Simulation summary

## HfWO4 [C2/m]
the RPA on formation and cohesion (on r²SCAN's orbitals) results
formation energy E_f at the RPA level: -2.75 eV atom⁻¹
RPA cohesive energy: 6.85 eV atom⁻¹

## LaCdAl [C2/m]
the RPA on formation and cohesion (on r²SCAN's orbitals) results
formation energy E_f at the RPA level: -0.438 eV atom⁻¹

## TiCoPt [P4/nmm]
the RPA on formation and cohesion (on r²SCAN's orbitals) results
remark: from hcp Ti and ferromagnetic hcp Co
formation energy E_f at the RPA level: -0.46 eV atom⁻¹

## TiVH4 [R-3m]
the RPA on formation and cohesion (on r²SCAN's orbitals) results
remark: from hcp Ti
formation energy E_f at the RPA level: -0.27 eV atom⁻¹